Computed values

Task: estimate the PET-MAD-S 1.6 (machine-learned potential) result for Ba4 I5 Sb1 [C2/m] (remark: doubtful).
Answer: bulk modulus 17 GPa

Q: What does GGA-PBEsol give for Ge2 Mg1 Ru2 [I4/mmm]?
A: The bulk modulus is 140 GPa.

Task: estimate the PET-OMat-S (machine-learned potential) result for Co1 Mo1 Ni2 Si4 W1 [Cm].
Answer: bulk modulus 175 GPa

Task: estimate the GGA-PBEsol result for Cu3 Pt1 Y4 [Pmm2].
Answer: bulk modulus 82 GPa

Q: What does SevenNet-l3i5 (machine-learned potential) give for BaCa3Rh8In4 [R-3m]?
A: The bulk modulus is 51 GPa.

Task: estimate the GGA-PBEsol result for Co3Pd [Pm-3m].
Answer: bulk modulus 217 GPa

Q: What does MACE-MPA-0 (machine-learned potential) give for Ag3 Hf3 Pt2 [P-62m]?
A: The bulk modulus is 117 GPa.

Task: estimate the EAM (force field) result for Co12 Ni1 Pd3 [P-6m2].
Answer: bulk modulus 178 GPa

Task: estimate the SevenNet-l3i5 (machine-learned potential) result for Ba1 O6 Sr5 [C2/m].
Answer: bulk modulus 81 GPa

Q: What does EAM (force field) give for Al2 Cu1 Ni2 [R3m] (remark: doubtful: it relaxed to a cell whose proportions differ from the given one's by over 8%)?
A: The bulk modulus is 66 GPa.

Q: What does PET-OMat-S (machine-learned potential) give for Al1 Ga3 N2 P1 Sb1 [Imm2]?
A: The bulk modulus is 85 GPa.

Q: What does GGA-PBEsol give for SrZnO2 [P3121]?
A: The bulk modulus is 101 GPa.

Q: What does PET-OMat-S (machine-learned potential) give for Ga1 Mg2 Mn1 N4 [Pmn21]?
A: The bulk modulus is 134 GPa.

Task: estimate the GGA-PBEsol result for double perovskite Ba2NiMoO6.
Answer: bulk modulus 148 GPa

Task: estimate the r²SCAN result for Ni1 Sn2 [Fm-3m] (remark: doubtful: the k-mesh, or the interpolation on it, may be too coarse).
Answer: bulk modulus 92 GPa

Q: What does r²SCAN give for Nb1 Ni2 V5 [P-4m2]?
A: The bulk modulus is 208 GPa.

Q: What does GGA-PBEsol give for ordered GaP0.8Sb0.2 [Cm]?
A: The bulk modulus is 76 GPa.

Q: What does PET-OMAD-S (machine-learned potential) give for Ir3Rh3TiAl [Fmmm]?
A: The bulk modulus is 263 GPa.

Q: What does GGA-PBEsol give for Cu5 Ni1 Pt2 [P-4m2]?
A: The bulk modulus is 206 GPa.

Q: What does r²SCAN give for Al1 Au3 Cu1 Ga3 Zr4 [R3m]?
A: The bulk modulus is 126 GPa.

Q: What does MACE-MPA-0 (machine-learned potential) give for Cu2 In3 Mg3 Rh1 [P-62m]?
A: The bulk modulus is 61 GPa.

Experimentally, TiO2 (P42/mnm) has a bulk modulus of 217.1 GPa (rutile, adiabatic).
Task: estimate the GGA-PBEsol result for rutile TiO2.
Answer: bulk modulus 228 GPa

Task: estimate the GGA-PBEsol result for Cu2 Hg1 S4 Si1 [I-42m].
Answer: bulk modulus 85 GPa

Q: What does GGA-PBEsol give for FrLiAg2S2 [C2/m]?
A: The bulk modulus is 12 GPa.

Task: estimate the MACE-MPA-0 (machine-learned potential) result for Y4CSeS2 [P2/m].
Answer: bulk modulus 90 GPa

Q: What does GGA-PBEsol give for Bi1 Nb1 Ti5 Zr1 [Amm2]?
A: The bulk modulus is 113 GPa.

Q: What does r²SCAN give for As4 Ba1 Co6 [I4/mmm]?
A: The bulk modulus is 121 GPa.

Task: estimate the GGA-PBEsol result for Fr1 Lu1 S2 [P63/mmc].
Answer: bulk modulus 48 GPa

Q: What does SevenNet-l3i5 (machine-learned potential) give for BaTiP2O8 [P-3]?
A: The bulk modulus is 41 GPa.

Q: What does SG4 give for ordered Mo3Sb0.5As0.5 [Pm-3]?
A: The bulk modulus is 247 GPa.

Q: What does GGA-PBEsol give for As2 Ga4 In1 Sb3 [R3m]?
A: The bulk modulus is 55 GPa.

Task: estimate the MACE-MPA-0 (machine-learned potential) result for TaNb4Ti2C7 [R-3m].
Answer: bulk modulus 314 GPa